We ran DFT-r2SCAN on the (310) surface of Ti3Zn2N (P4132) and found that its work function is 3.97 eV.
We ran the study of a defect (r2SCAN, along one configuration coordinate) on an As dopant on an O site in NASICON-type BaTi4(PO4)6 and found that its width of the defect's emission band at half its height, at 300 K is 0.62 eV and its defect's Huang-Rhys factor is 9.6.
We ran DFT-r2SCAN on orthorhombic Sc3CO2 (Immm) and found that its shear modulus is 137 GPa and its Young's modulus is 329 GPa.
We ran DFT-r2SCAN on orthorhombic La3MgCu3 (Cmcm) and found that its density is 6.20 g/cm³, its energy above competing phases is 36 meV/atom, its cohesive energy is 3.73 eV/atom and its states at Fermi level is 0.77 per eV per atom.
When BaAg2SiTe4 (I222) is calculated with r2SCAN+rVV10, the density is 5.85 g/cm³, the energy above competing phases is 12 meV/atom and the cohesive energy is 3.52 eV/atom.
When NiSbS (P213) is calculated with DFT-r2SCAN (remark: another defect is cheaper), the energy of the cheapest swap of two unlike atoms is 3.66 eV.
When trigonal Ca2MgO3 (P-3m1) is calculated with TDDFT on the F centre (PBE0, in an embedded cluster), the mean energy of the F centre's absorption band by TDDFT is 3.86 eV, the photon energy of the lowest part of the F centre's band by TDDFT is 3.64 eV and the splitting of the F centre's band by TDDFT is 0.33 eV.
We ran HSE06+D3 on tetragonal Ag2CdSiTe4 (I-4) and found that its formation energy is -0.18 eV per atom.
When tetragonal ScTiAs (P4/nmm) is calculated with DFT-PBEsol, the volume is 17.3 Å³ per atom.
When tetragonal TiNiCu (I4mm) is calculated with DFT-r2SCAN, the bulk modulus is 175 GPa.
When W2MnB2 (P4/mbm) is calculated with DFT-r2SCAN, the net magnetic moment is 0.00 μB per atom.
We ran r2SCAN+rVV10 on monoclinic NbMo2O8 (C2/m) (remark: the magnetic order is undecided) and found that its largest atomic moment is 0.12 μB, its magnetisation is 0.03 T and its size of the spin polarisation at Fermi level is 20 %.
We ran r2SCAN+rVV10 on cubic YPd3S4 (Pm-3n) and found that its formation energy is -1.05 eV per atom.
When an Ag interstitial defect in calciotantite (CaTa4O11) is calculated with r2SCAN, against HSE06's band edges, the defect's donor level, below the conduction-band bottom is 0.08 eV and the defect's deepest level, from the nearer band edge is 0.88 eV.
We ran DFT-r2SCAN on the hexagonal Ti4PbC3 (0001) surface (P63/mmc) and found that its surface energy is 1.30 J/m².
We ran DFT-r2SCAN on trigonal Ba3Sc2MoO9 (P-3m1) and found that its formation energy is -3.25 eV per atom.